- vapor-phase conversion of RhCl(CO) into RhCl3(CO) via Cl2 oxidative addition: ωB97X-D3(BJ) distance between the formerly bonded Cl atoms in the product 4.47 Å, residual Mayer bond order of the cleaved Cl-Cl bond in the product 0.11, interatomic distance R(Rh-Cl) of the newly created bond in the product 2.25 Å, BO_Mayer(Rh–Cl) of the new bond in the product 0.97, Hirshfeld charge at the Rh center of the product 0.51 e